Calculated properties

Rh thermal ALD on Rh(111) with Rh(Me-amd)(CO)₂ precursor and (CH₃)₂NNH₂ co-reactant (doses: 10 Pa for 2 s then 100 Pa for 10 s, with 5 s purges, Me-amd: N,N'-dimethylacetamidinate) was studied in a mean-field microkinetic model on rev-vdW-DF2 (worse than guessing on published processes) (remark: this model missed its lab check; the model has no sink for the precursor's carbon, so any that stays limits growth; unlimited, CVD-like growth from an endless supply of gas, with solid C favoured), where its net Rh GPC at 400 °C equals 28 atoms/nm².